{"compound": "(010)-oriented NiSi (Pnma axes, b shortest) with 3.5 nitrogen atoms per square nanometer adsorbed on its previously bare surface", "system": "1.13 nm² surface cell", "method": "r2SCAN+rVV10", "remark": "a rebuilt layer, which a real surface needn't reach; the starting surface has a lower form", "mean Bader charge (added N bonded to 2 Ni and 2 Si) [e]": -2.07, "mean N-Ni bond length (added N bonded to 2 Ni and 2 Si) [Å]": 2.096, "mean N-Si bond length (added N bonded to 2 Ni and 2 Si) [Å]": 1.706}